{"compound": "Mo1 O6 Ta1 V2", "space_group": "R3", "system": "at 5 GPa", "method": "optB88-vdW+U", "remark": "doubtful", "maximum spin magnetic moment on a single atom [Bohr magnetons]": 2.519}
{"compound": "Ba1 Cd1 Sr2 Te4", "space_group": "Cmmm", "method": "PET-OMat-S (machine-learned potential)", "incompressibility [GPa]": 33}